DFT results

MoMnNi2 (P4/mmm); DFT (PBE) (remark: not the ground state); volume 13 Å³/atom
Nb1 O5 Ta1 (#10), ε_biax = +1.5% in the (001) plane, all other strains zero; DFT (PBEsol) (remark: doubtful); mean electron mass 0.42 m_e
Ru (Fm-3m); DFT (LDA); density of states within about 0.2 eV of the Fermi level 1.017 states/eV per atom; mean Fermi velocity 7.135 10⁵ m/s; shear modulus (Hill average) 216.4 GPa; Young's modulus (Hill average) 541.5 GPa; elastic constant C11 552.8 GPa; elastic constant C12 267.4 GPa; vs experimental value: Ru (P63/mmc): shear modulus 176 GPa; Ru (hcp, P63/mmc): Young's modulus 414 GPa (293 K, static)
C1 N1 Nb1 Ta1 (#25); DFT (r2SCAN); lowest optical phonon at the zone centre (negative if imaginary) 162.4 cm⁻¹